DFT results

- Cd5ZnS4Se2 in P3m1: PET-OMAD-S+D3(BJ) (machine-learned potential) minimum optical phonon frequency ω_min at the Γ point (imaginary modes negative) 21.93 cm^-1, average κ_L at 300 K 3.164 W/m-K, κ_L (⊥ c, 300 K) 3.389 W/m-K, lattice thermal conductivity κ_L along c at 300 K 2.713 W/m-K, lattice thermal conductivity (κ_xx + κ_yy + κ_zz)/3 at 300 K with one isotope per element 3.231 W/m-K
- Hf₃VP₄ in #156: r²SCAN (remark: doubtful) minimum optical phonon frequency ω_min at the Γ point (imaginary modes negative) 85.71 cm^-1
- Pd₅Ag₃ in #65: r²SCAN minimum optical phonon frequency ω_min at the Γ point (imaginary modes negative) 86.30 cm^-1
- IrRhZnSn in #216: GGA-PBEsol minimum optical phonon frequency ω_min at the Γ point (imaginary modes negative) 130.6 cm^-1